First-principles data

With HSE06 (relaxed in HSE06), we obtain for oxygen vacancy in amorphous In–Ga–Zn–O (In:Ga:Zn = 2:3:1) (32 electron-trapping sites sampled, Fermi level at the CBM) (remark: a learned potential made the glass; not checked against measurements) a share of sites whose stable charge is +2 of 59 % and a share of sites whose stable charge is 0 of 41 %.